Formula; Space group; Theory; Bulk elastic modulus [GPa]
Hg5SSeTe3; R3m; SOGGA; 47